formula, symmetry, case, method, remark, result
zinc-blende SiGe, -, "S_Si defect, an ordered alloy, charge +1, spin 1/2, about Td symmetry, nucleus: Ge with 4 Si at 2.40 Å, 7.75 Å from the atom with the most spin, mean of 12 alike", r2SCAN on HSE06 geometries, -, net spin within the atom's Voronoi cell 0.003 electrons
hafnia, "Pca2₁, #29", "Sr_Hf defect, charge -1, spin 1/2, about C1 symmetry, nucleus: Hf with 7 O at 2.04 to 2.25 Å, 3.11 Å from the atom with the most spin", hybrid DFT (HSE06), this charge is never the stable one; the electron may be partly the host's own, net spin within the atom's Voronoi cell -0.004 electrons; integrated d spin density inside the atomic PAW sphere -0.004 electrons
indium phosphide, -, "Mn_In defect, charge -1, spin 5/2, about Td symmetry, nucleus: P with 4 In at 2.55 to 2.57 Å, 6.43 Å from the atom with the most spin, mean of 12 alike", PBEsol on HSE06 geometries, -, net spin within the atom's Voronoi cell 0.009 electrons
hafnon (hafnium silicate), -, "(N_O–P_Si) defect complex, charge -1, spin 1/2, about C1 symmetry, nucleus: O with 1 Si at 1.61 Å and 2 Hf at 2.18 to 2.19 Å, 2.19 Å from the atom with the most spin, the lower in isotropic coupling's size of 2 such", r2SCAN on HSE06 geometries, this charge is never the stable one, net spin within the atom's Voronoi cell 0.036 electrons
α-aluminum oxide, -, "(Hf_Al–Vac_O) defect complex, charge -2, spin 1/2, about C1 symmetry, nucleus: Hf with 5 O at 2.10 to 2.33 Å, part of the defect and with the most spin", DD-PBE0 on HSE06 geometries, -, net spin within the atom's Voronoi cell 0.442 electrons
germanium, -, "(Ga_Ge–Vac_Ge) defect complex, at the measured lattice, charge 0, spin 1/2, about Cs symmetry, nucleus: Ge with 4 Ge at 2.45 to 2.47 Å, 4.15 Å from the atom with the most spin", PBEsol on HSE06 geometries, sensitive to the k-mesh, net spin within the atom's Voronoi cell 0.026 electrons
3C-SiC, F-43m, "B on C's site next to B on Si's site, 3C polytype, charge +1, spin 1/2, about Cs symmetry, nucleus: Si with 3 C at 1.87 to 1.90 Å and 1 B at 1.93 Å, 1.93 Å from the atom with the most spin", PBEsol on HSE06 geometries, probably depends on the cell's size, net spin within the atom's Voronoi cell 0.004 electrons
HZO, "Pc, #7", "(C_O–Ti_Hf) defect complex, polar orthorhombic phase, Hf and Zr in alternate (001) planes, charge +1, spin 1/2, on the O site with 2 Hf and 1 Zr at a mean 2.11 Å, about C1 symmetry, nucleus: C with 1 O at 1.38 Å, 1 Ti at 2.02 Å, 1 Hf at 2.29 Å and 2 Zr at 2.59 to 2.94 Å, part of the defect and with the most spin", r2SCAN on HSE06 geometries, this charge is never the stable one, net spin within the atom's Voronoi cell 0.597 electrons
β-silicon nitride, -, "(Hf_Si–Vac_N) defect complex, charge -2, spin 1/2, on the N site with 3 Si at a mean 1.74 Å, about Cs symmetry, nucleus: Si with 4 N at 1.68 to 1.75 Å, 3.03 Å from the atom with the most spin, mean of 2 alike", hybrid DFT (HSE06), -, net spin within the atom's Voronoi cell 0.003 electrons; s contribution to the site's PAW-sphere spin magnetisation 0.001 electrons; PAW-sphere p spin population of the atom 0.002 electrons
C-type yttria, -, "(Ca_Y–Zr_Y) defect complex, charge -1, spin 1/2, on the Y site with 6 O at a mean 2.28 Å and the Y site with 6 O at a mean 2.28 Å, about C1 symmetry, nucleus: Y with 6 O at 2.27 to 2.33 Å, 3.82 Å from the atom with the most spin", DD-PBE0 on HSE06 geometries, -, net spin within the atom's Voronoi cell 0.100 electrons
gallium arsenide, -, "(N_As–O_As) defect complex, charge 0, spin 1/2, about Cs symmetry, nucleus: Ga with 1 N at 2.07 Å and 2 As at 2.55 Å, with the most spin", DD-PBE0 on HSE06 geometries, this charge is never the stable one, net spin within the atom's Voronoi cell 0.371 electrons
rutile tin dioxide, -, "Pd_Sn defect, charge -1, spin 1/2, about C2h symmetry, nucleus: Sn with 6 O at 2.05 to 2.09 Å, 3.68 Å from the atom with the most spin, mean of 2 alike", hybrid DFT (HSE06), -, net spin within the atom's Voronoi cell 0.001 electrons
zinc-blende GaP, F-43m, "Ga on P's site, charge -1, spin 1/2, about Cs symmetry, nucleus: Ga with 1 Ga at 2.35 Å and 3 P at 2.37 to 2.38 Å, 2.35 Å from the atom with the most spin", hybrid DFT (HSE06), -, net spin within the atom's Voronoi cell 0.005 electrons; s contribution to the site's PAW-sphere spin magnetisation -0.004 electrons; PAW-sphere p spin population of the atom -0.003 electrons; integrated d spin density inside the atomic PAW sphere 0.006 electrons
gallium nitride, -, "Ptᵢ defect, charge +3, spin 1/2, about C1 symmetry, nucleus: Ga with 4 N at 1.89 to 1.99 Å and 1 Ga at 2.73 Å, 3.94 Å from the atom with the most spin", DD-PBE0 on HSE06 geometries, this charge is never the stable one, net spin within the atom's Voronoi cell 0.013 electrons
tetragonal SrTiO3, I4/mcm, "Re on Ti's site, charge +1, spin 1, about C1 symmetry, nucleus: O with 1 Re at 1.91 Å, 1 Ti at 2.07 Å and 2 Sr at 2.71 to 2.72 Å, 1.91 Å from the atom with the most spin, mean of 2 alike", r2SCAN on HSE06 geometries, some of the distortion may be the host's own, net spin within the atom's Voronoi cell 0.072 electrons
silicon, -, "(Se_Si–Te_Si) defect complex, charge +1, spin 1/2, about C3v symmetry, nucleus: Si with 3 Si at 2.33 to 2.35 Å and 1 Te at 2.57 Å, 4.83 Å from the atom with the most spin, mean of 3 alike", r2SCAN on HSE06 geometries, probably depends on the cell's size; sensitive to the k-mesh, net spin within the atom's Voronoi cell 0.015 electrons
monoclinic zirconium dioxide, "P2₁/c, #14", "Te_O defect, charge -1, spin 1/2, on the O site with 3 Zr at a mean 2.09 Å, about C1 symmetry, nucleus: Zr with 7 O at 2.06 to 2.26 Å, 3.22 Å from the atom with the most spin", hybrid DFT (HSE06), -, net spin within the atom's Voronoi cell 0.043 electrons; s contribution to the site's PAW-sphere spin magnetisation 0.003 electrons; integrated d spin density inside the atomic PAW sphere 0.033 electrons; f-orbital spin population in the atom's PAW sphere 0.001 electrons
hexagonal lanthana, -, "Sc_La defect, charge +1, spin 1/2, about Cs symmetry, nucleus: Sc with 4 O at 1.99 to 2.02 Å, part of the defect, 3.15 Å from the atom with the most spin", PBEsol on HSE06 geometries, -, net spin within the atom's Voronoi cell -0.008 electrons
beta-Ga2O3, C2/m, "vanadium (V, which isn't a vacancy) on Ga's site, charge +1, spin 1/2, on the Ga site with 6 O at a mean 2.00 Å, about Cs symmetry, nucleus: V with 6 O at 1.87 to 2.07 Å, part of the defect and with the most spin", hybrid DFT (HSE06), -, net spin within the atom's Voronoi cell 0.988 electrons; s contribution to the site's PAW-sphere spin magnetisation 0.007 electrons; PAW-sphere p spin population of the atom 0.009 electrons; integrated d spin density inside the atomic PAW sphere 0.972 electrons
aluminum nitride, -, "Sb_N defect, charge +1, spin 1/2, about C3v symmetry, nucleus: Al with 4 N at 1.85 to 1.95 Å and 1 Al at 2.61 Å, 4.73 Å from the atom with the most spin, mean of 3 alike", hybrid DFT (HSE06), -, net spin within the atom's Voronoi cell 0.007 electrons; s contribution to the site's PAW-sphere spin magnetisation 0.001 electrons; PAW-sphere p spin population of the atom 0.003 electrons; integrated d spin density inside the atomic PAW sphere 0.001 electrons
Si2N2O, Cmc21, "Co on Si's site, charge -2, spin 3/2, about C1 symmetry, nucleus: Si with 1 O at 1.64 Å and 3 N at 1.65 to 1.75 Å, 3.16 Å from the atom with the most spin", DD-PBE0 on HSE06 geometries, -, net spin within the atom's Voronoi cell 0.006 electrons
ZrSiO4, I41/amd, "P on Si's site next to Y on Zr's site, charge +1, spin 1/2, about Cs symmetry, nucleus: Si with 4 O at 1.59 to 1.69 Å, 1.69 Å from the atom with the most spin", DD-PBE0 on HSE06 geometries, -, net spin within the atom's Voronoi cell -0.015 electrons
carbon, "Fd3̄m, #227", "Hf_C defect, charge -1, spin 1/2, about D2d symmetry, nucleus: Hf with 12 C at 1.92 to 2.60 Å, part of the defect and with the most spin", PBEsol on HSE06 geometries, -, net spin within the atom's Voronoi cell 0.291 electrons
rutile TiO2, P42/mnm, "Tc on Ti's site, charge +1, spin 1, about C2 symmetry, nucleus: Ti with 6 O at 1.91 to 2.07 Å, 3.63 Å from the atom with the most spin, mean of 2 alike", PBEsol on HSE06 geometries, -, net spin within the atom's Voronoi cell 0.019 electrons